Calculations on Ir self-diffusion along the coincidence interface of Ir(111) with Si-terminated 3C-SiC(111) (4:3 lattice match, 30° rotation, strains of 1.9% and 1.9% in SiC) with r2SCAN (remark: this method missed its lab check; an idealized interface) yield an E_a along [-101], with any defect formation energy included of 3.79 eV, an E_a along [1-21], with any defect formation energy included of 3.79 eV and an activation energy in the easiest direction minus the bulk value of -0.54 eV.
Calculations on an N atom (in C8H25HfN4; bonded to 2 C and Hf; one of 2 alike) of reacted Hf(NMe2)4 (turned into C8H25HfN4 (with H from the slab, on Hf and O)) on amorphous HfO2 with 6.7 OH per nm² (coverage 0.84 per nm²) with HSE06 ΔSCF on r²SCAN+rVV10 geometries (remark: not checked against measurements; one small patch, and a learned potential made the glass; other products may be lower) yield a N 1s core-level shift with respect to N bound to 2 C and Hf in gas-phase Hf(NMe2)4 of -0.60 eV.
Calculations on the reaction Hf* + 4 F* + 2 H2(g) → Hf vacancy + HfH2F2(g) + 2 HF(g) at a top Hf atom (originally bonded to already come out onto the surface, 6.3 Å from its site, and has 6 F) on fluorinated (-111) surface of monoclinic HfO2 with 18.3 F atoms per nm² (surface: rebuilt, cell area: 1.31 nm²) with r²SCAN+rVV10 (remark: this method missed its lab check on which materials etch; the surface has many rebuilt forms, and lower ones may exist; the surface is metastable, as it has a lower form) yield a net reaction energy per atom removed of 7.36 eV.
Calculations on bis(cyclopentadienyl)ruthenium adsorbed on OH- and NH-terminated β-Si3N4(0001) (6.0 OH/nm², 6.0 NH/nm²) (10 Pa gas pressure, 1.50 nm² cell) with transition-state theory on HSE06-D3(BJ)//r²SCAN+rVV10 (remark: not checked against measurements; the slab has a lower form) yield a common logarithm of the fraction of sites occupied by the intact molecule at equilibrium at 250 °C, disregarding reactions of -6.9.
With r²SCAN+rVV10 on rev-vdW-DF2 geometries, we obtain for an ordered monolayer of the phosphonic acid C12H27O3P (R-PO(OH)2 → RPO3* + H2, R = dodecyl) on bare Au(111) (3.43 molecules per nm², 1 per cell) (remark: not checked against measurements; without the herringbone reconstruction) a grafting energy per molecule from the vapour onto the ungrafted surface (favourable when negative) of 0.28 eV and a bare-substrate work function of 5.28 eV.
With r²SCAN+rVV10, we obtain for a surface Al atom (bonded to 3 O, and to O of the adsorbate; 0.5 Å above the adsorbate-free surface's top heavy atom) beside reacted acetic acid (split into C2H3O2 (on Al) and H (on O)) on bare alpha-Al2O3 (0001) (θ = 0.73 nm⁻²) (remark: other products may be lower) a shortest Al–O bond of 1.71 Å, a longest Al–O bond length of 1.83 Å and a substrate–adsorbate bond distance d(Al–O) of 1.79 Å.
With HSE06 on r²SCAN geometries, we obtain for an In atom (bonded to 6 O at 2.11 to 2.30 Å) in InGaZnO4 in a low-density amorphous state at 4.75 g/cm³ (melt-quench model no. 2, without defects) (remark: such values missed their lab check, which had only other elements; a learned potential made the glass) a ¹¹⁵In quadrupolar coupling constant C_Q of 221 MHz.
With r2SCAN, we obtain for cleavage on the (111) plane of cubic SiC (F-43m) (complementary Si- and C-terminated surfaces, initial interplanar distance 1.89 Å at the cleavage plane) a maximum atomic moment m_max at a rigid cleavage opening of 1.4 Å of 0.29 Bohr magnetons, a maximum atomic moment m_max at a rigid cleavage opening of 1.9 Å of 0.40 Bohr magnetons, a maximum atomic moment m_max at a rigid cleavage opening of 2.6 Å of 0.44 Bohr magnetons and a maximum atomic moment m_max at a rigid cleavage opening of 3.6 Å of 0.45 Bohr magnetons.
With r2SCAN, we obtain for the (110) generalized stacking fault at u = 0.5b (b = 1/2[1-11]) in a bcc W0.833Ti0.167 random solid solution (unsegregated) (remark: rough) a dilation normal to the fault plane of 0.18 Å.
With r²SCAN+rVV10, we obtain for a surface Ru atom (bonded to H, 6 Al and 4 Ru; level with the adsorbate-free surface's top heavy atom) beside intact adsorbed Ru(EtCp)2 on bare RuAl(110) (coverage 1.00 per nm²) (remark: partly dissociated, with a bond stretched by over 18%; at best metastable, as a reacted form is lower) a Ru–H bond length of 1.90 Å, a shortest Ru–Al bond of 2.51 Å, a longest Ru–Al bond length of 2.65 Å, a shortest Ru–Ru bond of 2.98 Å and an upper end of the Ru–Ru bond-length range of 3.01 Å.
Calculations on the F-F pair (F_O–F_O) in α-quartz SiO2 (P3_221) (charge -1, spin 1/2, about C1 symmetry, nucleus: Si with 3 O at 1.65 to 1.68 Å and 1 Si at 2.35 Å, 2.35 Å from the atom with the most spin) with DD-PBE0 on HSE06 geometries (remark: this charge is never the stable one; the isotropic part lacks core polarization) yield an isotropic hyperfine interaction with the ²⁹Si nucleus of -535 MHz and an axial spin-dipolar term b of the ²⁹Si A-tensor (A∥ = a_iso + 2b) of -25.4 MHz.
With r²SCAN+rVV10 with HSE06 band edges + a hydrogenic model with r²SCAN's band mass, we obtain for the Na interstitial (Na_i) in monoclinic As2Se3 (C2/m) (remark: a lower state may be missing; this method missed its lab check) a trap level E_t − E_v (0/+1) of 1.06 eV and a trap depth E_c − E_t (0/+1) of 0.00 eV.
Calculations on the reactant complex of the gas-phase reaction CoCp(CO) + Si(OH)(OSiH3)3 → CoH(OSi(OSiH3)3)Cp(CO) (triplet; second reactant: a molecular model of a lone silanol; surface modeled: silica) with r²SCAN-D4//ωB97X-D3(BJ) (remark: not checked against measurements) yield a H(298 K) − ΣH(free reactants, 298 K) of -44.0 kJ mol⁻¹.
Calculations on SiH(NMe2)3 adsorbed on a free monolayer of h-BN (coverage 0.74 per nm², intact) with r²SCAN+rVV10 (remark: not checked against measurements) yield an adsorption energy (negative if bound) of -0.55 eV.
Calculations on the reaction GeBr2I(g) → GeBr2(g) + I(g) with PBE0-D3(BJ)//ωB97X-D3(BJ) (remark: not checked against measurements) yield a bond strength (BDE, 0 K) of 1.04 eV.
Calculations on c-C(CH2)CHCHCHCH/Ir(211) with detailed balance with unit sticking on r²SCAN+rVV10//rev-vdW-DF2 (remark: the same calculation in rev-vdW-DF2 missed its lab check on binding energies) yield a log10 of the desorption rate constant in s⁻¹ at 200 °C of -29.5, a log10 of the desorption rate constant in s⁻¹ at 300 °C of -21.1 and a log10 of the desorption rate constant in s⁻¹ at 400 °C of -15.2.
Calculations on the gas-phase ion-pair formation e⁻ + InH(NMe2) → InH⁺ + NMe2⁻ + e⁻ with PBE0-D3(BJ)//ωB97X-D3(BJ) (remark: not checked against measurements) yield a thermochemical threshold at 0 K of 8.57 eV.
With DD-PBE0 on r²SCAN geometries, we obtain for interstitially incorporated Na in amorphous InGaZnO4 (charge state +1, E_F at midgap, averaged over the lowest-energy site of each cell) (remark: not checked against measurements; a learned potential made the glass) a solution energy relative to an isolated Na atom of -3.92 eV.
Calculations on polar orthorhombic HfO2 with Sn substituting for 18.8% of the cations (unstressed, one Hf26Sn6O64 SQS, uniform polarization inversion, SA-type oxygen displacement across the cation planes, Pbcm structure on the path) with r²SCAN+rVV10 (remark: this method missed its lab check; real films switch at far lower fields) yield a theoretical intrinsic coercivity from the steepest slope of the polarization-reversal path, forward of 16.4 MV/cm and an intrinsic coercive field for backward switching, from the steepest slope of the energy path of 16.4 MV/cm.
Calculations on a single Cu adatom on suspended graphene containing a triple vacancy with rev-vdW-DF2 on r²SCAN+rVV10 geometries (remark: the same calculation in r2SCAN+rVV10 missed its lab check) yield a binding energy at the most stable site, relative to the free atom (positive = bound) of 4.91 eV and a lowest-energy-site energy with respect to an adatom on the pristine monolayer of -4.53 eV.
With HSE06, we obtain for O vacancy with added N near the amorphous HfO2/amorphous InGaZn4O7 interface (distance from interface 1 into the amorphous InGaZn4O7: 2.7 Å) (remark: one site in one model; a metastable level; the glass itself may hold the carrier; includes a wider rearrangement of the stack; this method missed its lab check) a (+2/+1) charge transition level above the VBM of amorphous InGaZn4O7 of 2.15 eV.
Calculations on N(CH3)2-covered Si-terminated IrSi(011) (cell axes b < a < c) (surface cell area 1.57 nm²) with rev-vdW-DF2 yield a surface work function at 4.4 adsorbates/nm² of 3.89 eV, a mean Bader partial charge summed over each adsorbate, at 4.4 adsorbates per square nanometer of -0.71 e, a surface work function at 5.1 adsorbates/nm² of 3.85 eV and a mean Bader partial charge summed over each adsorbate, at 5.1 adsorbates per square nanometer of -0.71 e.
With rev-vdW-DF2, we obtain for RuCpEt(CO)2 adsorbed on bare Ru(0001) (adsorbed without dissociation, 0.99/nm²) (remark: the same calculation in r2SCAN+rVV10 missed its lab check; at best metastable, as a reacted form is lower in r2SCAN+rVV10) an adsorption energy (negative if bound) of -2.80 eV.
Calculations on a cluster of 2 Pt atoms on a WS2 monolayer (lowest-lying isomer found, unreacted with the support) with rev-vdW-DF2 (remark: the same calculation in r2SCAN+rVV10 missed its lab check) yield a −E_form per atom of the adsorbed cluster, relative to isolated adatoms (positive = stable) of 0.26 eV, an E_(N−1) + E_1 − E_N (adsorbed clusters and isolated adatom) of 0.51 eV and an E_f/atom, referenced to the bulk metal of 2.86 eV.